{"formula": "AcSn3", "sg": "R-3m", "xc": "r2SCAN", "volume [Å^3/atom]": 29.9}